{"formula": "Cr1 Pt5", "sg": "P4/mmm", "case": "+1% equibiaxial strain in (001), other strain components zero", "xc": "PBEsol", "remark": "doubtful", "net spin moment [μB/atom]": 0.11}
{"formula": "Co1 Cu3", "sg": "Pm-3m", "xc": "r2SCAN", "net spin moment [μB/atom]": 0.43}
{"formula": "Mo1 S8 Ti2 Zr1", "sg": "P2/m", "case": "ε_[100] = -2.25%, uniaxial", "xc": "HSE06", "net spin moment [μB/atom]": 0.17}
{"formula": "Ba1 Co1 O8 S1 Se1", "sg": "Cm", "case": "moments aligned ↑↑↓", "xc": "vdW-DF-cx+U", "net spin moment [μB/atom]": 0.08}